DFT results

Cu3O (space group P6322) | DFT (r2SCAN) | volume: 11.2 Å³/atom
Zr3In3Al2 (space group #189) | DFT (PBEsol) | volume: 20.5 Å³/atom